Computed values

Formula	Space group	System	Functional	Remark	Result
tetragonal BaSrRuO4	I4mm, #107	-3% biaxial strain in the (001) plane	PBE	-	average DOS within approximately ±0.2 eV of the Fermi level 0.423 states/eV per atom; strain energy per atom 23.97 meV per atom; average in-plane stress (σ_xx + σ_yy)/2 (tensile > 0) -9.800 GPa
LiNbO2S	Cc	-	r2SCAN	doubtful	m_h* (harmonic average over directions) 0.762 mₑ